Computed values

We ran HSE06 on O vacancy with 2 added F atoms near the amorphous HfO$_{2}$/amorphous InGa$_{3}$Zn$_{2}$O$_{8}$ interface (2.0 Å into the amorphous HfO2 from interface 1) (remark: one site in one model; includes a wider rearrangement of the stack; a lower state of another sort isn't counted; a lower structure may be missing; not checked against measurements) and found that its binding energy (positive if bound) relative to 2 separate atoms of interstitial F 4.0 Å into the amorphous HfO$_{2}$, Fermi level at the VBM of amorphous InGa$_{3}$Zn$_{2}$O$_{8}$ is 3.74 eV and its dissociation energy into 2 separate interstitial F atoms 4.0 Å into amorphous HfO$_{2}$ (positive if bound), Fermi level at midgap in amorphous InGa$_{3}$Zn$_{2}$O$_{8}$ is 0.88 eV.